DFT results

1. Ag4Co [I4/m, #87]: r2SCAN net moment 0.39 μB per atom
2. CoPt2Ni [P2/m, #10], -1.2% equibiaxial strain in (001): PBEsol net moment 0.80 μB per atom
3. FeCo2AlC [P4/mmm, #123]: PBEsol net moment 0.19 μB per atom
4. BaCu3O4 [Cmmm, #65]: optB86b-vdW net moment 0.07 μB per atom
5. TaWV2S8 [Pmm2, #25], +1.6% equibiaxial strain in (010): LDA net moment 0.00 μB per atom
6. Cs2KMoBrF5 [I4mm, #107], biaxially strained by +3% in the (001) plane, cell otherwise fixed: LDA net moment 0.30 μB per atom
7. Cd2MnI5Cl [Cm, #8], uniaxial strain ε = +1.5% along [100]: rVV10 net moment 0.56 μB per atom
8. NaTbO2 [I4_1/amd, #141]: LDA+U net moment 1.50 μB per atom
9. NbRhCo4 [F-43m, #216]: r²SCAN+rVV10 net moment 1.20 μB per atom
10. Ir3WO8 [Immm, #71]: TM net moment 0.04 μB per atom
11. MgV2Br6 [C2/m], on the lattice of MgV2Cl6: rVV10 net moment 0.67 μB per atom
12. CuPdNi2 [P2/m, #10]: LDA net moment 0.32 μB per atom
13. HfCo2In [Fm-3m, #225]: PBEsol net moment 0.26 μB per atom
14. Fe3GaAl2 [P4/mmm, #123], biaxially strained by -3.6% in the (001) plane, cell otherwise fixed: PBEsol+SOC net moment 0.32 μB per atom
15. Gd2MnFe2 [Immm, #71], under 5 GPa: PBEsol+SOC net moment 2.62 μB per atom
16. HfFeIrAl [F-43m, #216], lattice fixed to that of HfFeIrIn: PBEsol+SOC net moment 0.00 μB per atom
17. paramontroseite vanadium dioxide, +1.2% equibiaxial strain in (010): optB86b-vdW+SOC net moment 0.33 μB per atom
18. PdNi2Al [P4/mmm], -1% uniaxial strain along [001]: HISS net moment 0.52 μB per atom
19. Ir2Ni [P-3m1, #164]: r²SCAN+SOC net moment 0.19 μB per atom
20. CoPt8 [I4/mmm, #139], under 5 GPa: mBEEF net moment 0.37 μB per atom
21. MnSn [P2_13, #198]: AM05 net moment 1.50 μB per atom
22. BaSrFe2C6 [Fm-3m], on the lattice of BaSrFe2O6: r2SCAN net moment 0.69 μB per atom
23. L12-ordered Fe3Pt, -1.5% equibiaxial strain in (111): LDA net moment 0.00 μB per atom [measured: unstrained Fe3Pt (Cu3Au (L1_2) type, ordered, Pm-3m): saturation moment per atom 2.2 μB (extrapolated to 0 K, magnetization)]
24. MnGa2O4 (manganese gallate) [P-3m1, #164]: TASK (remark: not the ground state) net moment 0.70 μB per atom